Simulation summary

According to PBEsol, an atomically thin sheet of In₂Te₃ (indium(III) telluride) has a work function of 5.3 eV.